DFT results

At the B3LYP-D4/C-PCM level, the first transition state in the aqueous cleavage of the Si-Ge bond of SiH2(OH)-GeH3 (a cluster model of SiGe) by water (helped by NH3) (3 further explicit waters, etchant at 1 mol/L, associative path; at this point: Si-O forms and H transfer) shows a Si–Ge_LG distance (LG: leaving group) of 2.402 Å, an imaginary frequency (absolute value) of 812 cm^-1, an incipient Si–O bond length of 2.030 Å and a ∠(forming bond, bond to LG) of 87 deg.
At the LDA level, Ga-substituted polar orthorhombic ZrO2 with Ga on 12.5% of cation sites and 3.12% of the O sites vacant to compensate it (epitaxially strained to the (001) plane of the polar phase at +2% biaxial strain, in its own lowest-energy orientation, single Zr28Ga4O62 SQS) (remark: not checked against measurements; the best-oriented polar phase is strongly distorted) shows an excess energy over the monoclinic thin film of 24.6 meV per formula unit.
According to PBEsol ΔSCF on r2SCAN geometries, vanadium (V, which isn't a vacancy) on Hf's site in HfSiO4 [I41/amd] (charge +1, atom: Hf with 8 O at 2.11 to 2.37 Å, 3.6 Å from the defect) (remark: such values missed their lab check, which had only other elements; the frozen core may make Hf's shifts 10 to 20% too large) has a binding-energy shift of the Hf 4f photoemission peak from its position in the defect-free material of 0.23 eV.
According to r2SCAN on r2SCAN+rVV10 geometries, the reaction Zr-O + H2S → Zr-SH + H-O of one molecule with one Zr-O bond in a-ZrO2 (single reaction site picked for a low TS: breaking bond 2.01 Å, first shell of attacked Zr 6 O, first shell of leaving O 3 Zr, angles to the bond at leaving atom 99° and 151°) (remark: barely checked against measurements; a learned potential made the glass; other bonds change too; probably about 0.2 eV too low, to judge by coupled cluster on molecules; the search is unsure in glasses with a metal; the highest of 2 saddles; includes the molecule's move from another atom, where it may react more easily; next to no barrier is left with zero-point energy; the attacked bond doesn't fully break; a higher saddle may lie on the way) has an activation barrier ΔE‡ referenced to the molecule's most stable precursor state at the bond of 0.03 eV.
According to PBEsol on HSE06 geometries, a C_O-Ti_Hf pair in m-HfO2 (defect charge -1, S = 1/2, O position (4 × Hf, d_avg = 2.20 Å), ~C1 point symmetry) (remark: this charge is never the stable one) has a total spin population on the C atoms of 0.64 electrons, a total spin population on the Hf atoms of 0.12 electrons, a total spin population on the O atoms of 0.25 electrons and a total spin population on the Ti atoms of -0.01 electrons.
According to transition-state theory on RPBE with r2SCAN+rVV10's prefactor, a single Os adatom on the Ta(110) surface (remark: the same calculation in r2SCAN+rVV10 missed its lab check on barriers) has an adatom hop rate per path along the easy diffusion direction at 25 °C of 0.019 s⁻¹, an adatom hop rate per path along the easy diffusion direction at 100 °C of 12 s⁻¹, an adatom hop rate per path along the easy diffusion direction at 250 °C of 18000 s⁻¹ and an adatom hop rate per path along the easy diffusion direction at 400 °C of 1.1e+06 s⁻¹.
According to r2SCAN on r2SCAN+rVV10 geometries, one NH3 molecule in boron-doped amorphous silica (4 B per 15 Si, Si30B8O72 supercell) (site of lowest insertion energy in one supercell, nearest atom of the unperturbed glass 2.13 Å from its center, tightest contact N–B 1.64 Å) (remark: not checked against measurements; the glass is a bond-switching model) has a binding energy of the dissolved species in the host (free gas as zero, negative if bound) of -0.82 eV.
According to RPBE//r2SCAN+rVV10, the reaction H* + H* → H2(g) (recombinative desorption) at two neighbouring top atoms (Al-H and Al-H) on H-covered AlN(0001) (H on three of every four top atoms, 1.00 nm² cell) (remark: r2SCAN+rVV10 missed its lab check on barriers; a higher saddle may lie on the way) has an activation energy E_a of 2.14 eV, a reverse barrier, transition-state energy minus that of an intermediate of 0.29 eV and an overall kinetic barrier (largest E_later − E_earlier over all pairs of states, counting desorption) of 2.21 eV.
At the HSE06-D3//r2SCAN+rVV10 level, RuCp2 adsorbed on GaN(0001), with three F for every four top Ga atoms (non-dissociative adsorption, θ = 0.95 nm⁻²) (remark: not checked against measurements; the slab has an unscreened polarization field; a bond of the surface opens) shows an adsorption energy (negative if bound) of -1.72 eV.
At the HSE06 level, a Li_Zn-Li_Zn pair in ZnO (charge -1, spin 1/2, about C1 symmetry, nucleus: O with 2 Zn at 1.98 to 1.99 Å and 1 Li at 2.04 Å, with the most spin) shows a ¹⁷O isotropic hyperfine coupling constant of -46.7 MHz, an electron–nuclear dipolar coupling constant T for ¹⁷O (A∥ = A_iso + 2T) of -127 MHz, a ¹⁷O quadrupolar coupling constant C_Q of -14.7 MHz, a quadrupole asymmetry parameter of 0.23, a N↑ − N↓ in the atom's Voronoi cell of 0.869 electrons and a PAW-sphere s spin population of the atom of 0.012 electrons.
According to r²SCAN, an In atom (bonded to 6 O; 3.80 Å from the defect) at an O vacancy with one H 2.9 Å away (charge -1; as H on metal; the missing O was bonded to 3 In and 1 Zn; the metals nearest to the vacant site are In at 1.9 Å, In at 2.1 Å, Zn at 2.2 Å, In at 2.2 Å and In at 3.6 Å) in amorphous In-Ga-Zn-O (In:Ga:Zn = 4:1:1) (remark: such values missed their lab check, which had only other elements; a learned potential made the glass; it may ionize in a larger cell; metals trap two of the electrons, and in HSE06 such forms are almost never as stable as charge +1) has a ¹¹⁵In quadrupolar coupling constant C_Q of 361 MHz and a η (EFG) of 0.32.
According to harmonic transition-state theory on rev-vdW-DF2, the reaction Si2Cl6* → 2 SiCl3* on Si/Ti-terminated C54-TiSi2(131) (axes a < b < c) (remark: this method missed its lab check on barriers; the path may rise further; only an estimate, as no saddle converged) has a log10 of the forward rate constant in s⁻¹ at 200 °C of 8.8, a log10 of the forward rate constant in s⁻¹ at 300 °C of 9.5, a log10 of the forward rate constant in s⁻¹ at 400 °C of 10.0, a base-10 logarithm of the per-site reverse rate constant in s⁻¹ at 300 °C and unit coverages of -17.4 and a log10 of the fraction of gas-phase collisions with the surface that lead to reaction at 300 °C of 0.0.
At the r2SCAN molecular dynamics level, the recoil ejection of Cu from the surface of initially clean Cu(111) with 9.1 Cl atoms added per nm² (surface-normal outward recoil, E_r = 7.485 eV, Cu with 9 Cu-Cu / 3 Cu-Cl bonds to the surface, 1.60 Å below the topmost atom, lateral cell 0.66 nm², 0 K, one trajectory) shows a site-projected magnetic moment of the Cu (atomic spheres) at 87.12 fs of 0.00 Bohr magnetons, a site-projected magnetic moment of the Cu (atomic spheres) at 105.53 fs of 0.00 Bohr magnetons, a site-projected magnetic moment of the Cu (atomic spheres) at 123.95 fs of 0.00 Bohr magnetons, a site-projected magnetic moment of the Cu (atomic spheres) at 150.29 fs of 0.16 Bohr magnetons and a site-projected magnetic moment of the Cu (atomic spheres) at 181.55 fs of 0.23 Bohr magnetons.
At the rev-vdW-DF2 level, the reaction MoH2Cp2* → MoHCp2* + H* on Si-terminated tetragonal MoSi2(112) precovered with 3.0 (Cp) per nm² (in-plane cell area 1.65 nm²) (remark: this method missed its lab check on clean surfaces' barriers; the search may have missed a lower arrangement of the layer; it binds differently on the clean surface) shows a transition-state destabilization relative to the clean surface, both energies referenced to the gas (positive = less stable) of 0.75 eV.
At the r2SCAN+rVV10//rev-vdW-DF2 level, SiH4* dissociation into SiH3* + H* on the Ir(211) surface at an acac coverage of 1.6 nm⁻² (1.82 nm² cell, acac: acetylacetonate) (remark: the same calculation in rev-vdW-DF2 missed its lab check on clean surfaces' barriers; the layer has a lower arrangement that the search missed; counts from the reactant's rearranged layer; the search may have missed a lower arrangement of the layer; the saddle is mainly another motion than the bond's breaking; further bonds break past the saddle) shows a transition-state energy relative to the gas-phase reactant of 0.08 eV.
According to r2SCAN+rVV10, the band of the antisymmetric C-H stretch of CH3 bonded to three Ru (2 modes per cell) at the reacting site after the step InMe3 → InMe2* + Me* on bare Ru(0001) (1.0 nm² cell) (remark: not checked against measurements; the product may have lower forms) has an infrared intensity per cell for polarization perpendicular to the surface of 0.1 km/mol.
According to RPBE, a single Ru adatom at an A step (with a square microfacet) of Pd(111) (remark: the adatom is metastable, as it's lower once it enters or rearranges the surface; the slab's magnetism may be an artefact) has an adsorption energy difference between the foot of the step and the terrace (step minus terrace, negative if the step is favored) of -0.963 eV.
According to DD-RSH-CAM, Mg on Si's site in ZrSiO4 [I41/amd] has a (2+/+) charge transition level above the VBM of 1.84 eV and a (2+/+) charge transition level below the CBM of 6.16 eV.
At the LAK with a full core hole on r2SCAN geometries level, an O atom (neighbours Ga at 1.91 Å (which has 4 O), Ga at 1.92 Å (4 O), Ga at 1.95 Å (5 O); 1.63 Å from the defect) at an O vacancy (charge +2; the missing O was bonded to 2 Ga and 1 Zn; nearest metals Ga at 1.8 Å, Zn at 2.4 Å, Ga at 2.5 Å, Ga at 3.2 Å and Ga at 3.5 Å) in non-crystalline Ga-Zn oxide of metal composition Ga:Zn = 5:1 (1 eV smearing, energy calibration from the experimental ZnO peak position) (remark: not checked against measurements; a learned potential made the glass) shows an O K-edge absorption intensity at the top of peak 1 of 3 (as a cross section) of 1.38 Mb, a cross section at the 2nd of 3 maxima in the O K-edge NEXAFS of 0.80 Mb and an O K-edge NEXAFS cross section at the 3rd of 3 maxima of 0.63 Mb.
According to PBE0-D3(BJ)/SMD//B3LYP-D4, water-induced Hf–N bond breaking at an oxidized hafnium nitride surface under aqueous conditions (cluster model: HfF3-NHHf(OH)3) (hydrolyzed in pure water, 3 more waters included explicitly) (remark: this method missed its lab check; includes the metal's uptake of water; the metal may hold too few waters; forms with a further bridge, which can be much lower, were left out) has a ΔG(separated reactants → reactant complex) at 25 °C of -173.5 kJ mol⁻¹, a transition-state Gibbs energy with respect to the separated reactants (Hf–N scission, 25 °C) of -117.4 kJ mol⁻¹ and a Gibbs free energy of the product complex relative to the separated reactants at 25 °C of -209.9 kJ mol⁻¹.
At the HSE06 on r2SCAN geometries level, a Ga atom (bonded to 4 O; 1.89 Å from the defect) at an O vacancy (charge +2; the missing O was bonded to 3 Ga; nearest metals Ga at 1.9 Å, Ga at 2.1 Å, Ga at 2.4 Å, Ga at 3.1 Å and In at 3.3 Å) in amorphous In-Ga oxide (In:Ga = 1:2) (remark: such values missed their lab check; a learned potential made the glass) shows a quadrupole interaction constant C_Q of the ⁷¹Ga nucleus of -15.6 MHz.
According to HSE06+D3(BJ), an O vacancy near the interface of amorphous HfO2 on monolayer WSe2 (5.2 Å into the amorphous HfO2 from interface 1, at a site bonded to 4 Hf) (remark: one site in one model) has a net spin moment, q = 0 of 0.00 Bohr magnetons and a shortest Hf–Hf internuclear distance across the vacancy with defect charge q = 0 of 3.23 Å.
According to r2SCAN+rVV10, the reaction In(CH3)3(g) → In(CH3)2* + CH3* (dissociative adsorption) at neighbouring atoms of two dimers in one row (bare Si and bare Si) on otherwise H-covered Si(001)-2×1 (2.36 nm² cell) has a zero-point energy correction to the reaction energy from the separated reactants to the product of 0.06 eV.
At the detailed balance with unit sticking on rev-vdW-DF2 level, Al(CH3CH(CH2)CH3)2(dmap) adsorbed on Al-terminated NiAl(100) (dmap: 1-dimethylamino-2-propoxide) (remark: this method missed its lab check on binding energies) shows a log₁₀ of the desorption rate coefficient in s⁻¹ at 200 °C of -7.7, a log₁₀ of the desorption rate coefficient in s⁻¹ at 300 °C of -2.9 and a log₁₀ of the desorption rate coefficient in s⁻¹ at 400 °C of 0.4.